The Ru_{Zn} defect in ordered Mg0.25Zn0.75Se (P-43m) (an ordered alloy) was studied in DD-RSH-CAM, where its ZPL energy for electron capture by the +1 charge state equals 2.47 eV, its lattice relaxation energy for electron capture by the +1 charge state equals 0.26 eV, its average phonon energy ⟨ħω⟩ for electron trapping at a defect of charge +1 equals 28 meV, its lower limit of the Huang-Rhys parameter for electron capture at q = +1 equals 9.4, its classical nonradiative multiphonon (NMP) barrier for electron capture in charge state +1 equals 4.69 eV and its free-to-bound emission peak (radiative electron capture, initial q = +1) equals 2.21 eV. The Ga_{Al}–C_{O} complex in alpha-Al2O3 (charge +3, C1 symmetry) was studied in RPBE at r²SCAN's lattice, where its average distance between the defect C atom and 2 neighboring O atoms equals 1.428 angstrom. Within ωB97M-V/SMD//B3LYP-D4, the second TS of Si-N bond breaking in the Si₃N₄ model cluster Si(NH2)3-NH2 by F⁻ in aqueous solution (2 further explicit waters, etchant at 1 mol/L, associative path; at this point: H transfer) is found to have a bond order (Wiberg) of the Si–N linkage to the departing fragment of 0.52, a charge of the central Si in Knizia's intrinsic atomic orbital scheme of 1.74 e and a charge of the departing N atom in the intrinsic atomic orbital basis of -0.91 e. The nearest metal to an H on metal at an O vacancy holding one H (charge -1; with two electrons trapped on metals) in a-InGaZnO (In:Ga:Zn = 1:4:1) was studied in r²SCAN ΔSCF (remark: not checked against measurements; a learned potential made the glass; without the cell's charged background, about 0.2 eV higher per unit of positive charge; some sites may ionize in a larger cell; some sites include a lasting rearrangement of the glass; most sites are probably less stable than at charge +1), where its Zn 2p binding energy minus its mean value in the defect-free film (minimum over 6 Zn sites) equals -0.61 eV, its Zn 2p core-level binding energy shift relative to the Zn average in the defect-free film (maximum over 6 sites where the atom is Zn) equals 0.51 eV, its ΔEB(Zn 2p) averaged over the 3 sites with a first coordination shell of 3 O and 1 H, measured from the mean Zn value in the film without defects equals 0.11 eV and its ΔEB(Zn 2p) averaged over the 3 sites with a first coordination shell of 4 O and 1 H, measured from the mean Zn value in the film without defects equals -0.07 eV. the reaction Ta((CH3)3CN)(N(CH3)2)3(NH)* → Ta((CH3)3CN)(N(CH3)2)2(NH)* + N(CH3)2* on N-terminated ε-TaN(10-11) was studied in harmonic transition-state theory on RPBE//rev-vdW-DF2, where its log10 of the rate constant of the forward reaction in s⁻¹ at 200 °C equals 4.4, its log10 of the rate constant of the forward reaction in s⁻¹ at 300 °C equals 5.9, its log10 of the rate constant of the forward reaction in s⁻¹ at 400 °C equals 6.9 and its log₁₀(k_−1/s⁻¹), reverse step, per site with θ = 1 for each reacting adsorbate, T = 300 °C equals -11.4. Within DFT-r2SCAN, the N_{As}–Ga_{As} complex in zinc-blende AsGa (F-43m) (charge -1, Cs symmetry, local vibrational mode: the 2nd highest of 3) (remark: the cell may be too small) is found to have a KE(defect N)/KE(mode) of 0.94 and an angle of the mode eigenvector to a ⟨110⟩ axis at the defect's nitrogen atom of 1 °. the reaction Co(acac)3* → Co(CH3C(O)CHC(CH2)O)(acac)2* + H* on Co/Si-terminated CoSi(100) precovered with 2.6 CH3 per nm² (1.56 nm² cell, acac: acetylacetonate) was studied in RPBE//rev-vdW-DF2 (remark: any barrier to entering the layer is left out), where its TS energy vs. gas-phase reactant equals 2.41 eV. An O atom (bonded to 3 In and 1 Ga; 3.71 Å from the defect) (the higher in coupling of 2 such) at interstitial H (charge -1; as a hydroxyl; nearest metals Ga at 2.3 Å, In at 2.6 Å, In at 2.8 Å, Ga at 3.0 Å and In at 3.3 Å) in amorphous In-Ga oxide (In:Ga = 3:1) was studied in DFT-r2SCAN (remark: such values missed their lab check; a learned potential made the glass; the structure isn't a minimum in HSE06; it may ionize in a larger cell; metals trap two of the electrons, and in HSE06 such forms are almost never as stable as charge +1; includes a lasting rearrangement of the glass), where its nuclear quadrupole coupling constant C_Q of ¹⁷O equals 3.35 MHz and its asymmetry parameter η of the electric field gradient tensor equals 0.88.